Calculated properties

Ni$_8$N (No. 225), (111) face, 16.4 Å thick layer | r2SCAN+rVV10 | net magnetic moment μ 0.47 μB/atom
BaCoTe2O8 (C2/m), (100) surface, 8.5 Å film | mTASK | net magnetic moment μ 0.42 μB/atom
CuCrSnSe$_4$ (No. 74) | PBEsol | net magnetic moment μ 0.42 μB/atom
(1 0 0) Ge2HoNi2 surface (I4/mmm, No. 139), 4.0 Å film | PBEsol+SOC (remark: not the ground state) | net magnetic moment μ 0.69 μB/atom
TiRhCoSn (No. 216), (110) face, 6.5 Å thick layer | r2SCAN (remark: not the ground state; doubtful: the cells may be in different spin or electronic states, so their differences needn't come from the stated change) | net magnetic moment μ 0.27 μB/atom
EuFeO3 (Pnma), (100) surface, 5.3 Å film | HISS (remark: not the ground state; doubtful: the result may owe much to the strain of another method's geometry) | net magnetic moment μ 1.80 μB/atom
Y2FeCo3 (P63/mmc), (10-10) surface, 13.2 Å film | PBEsol | net magnetic moment μ 0.79 μB/atom
K2VBr6 (Fm-3m), (111) surface, 11.7 Å film | r2SCAN | net magnetic moment μ 0.11 μB/atom
LaTiMnB$_2$ (No. 22) | BLYP | net magnetic moment μ 0.27 μB/atom
Fe3As (P63/mmc), (0001) surface, 4.2 Å film | PBEsol | net magnetic moment μ 1.60 μB/atom
TiPt$_2$Al$_4$ (No. 166) | HSE06 | net magnetic moment μ 0.16 μB/atom
MnPd5Ni6 (Pmm2) | BLYP | net magnetic moment μ 0.74 μB/atom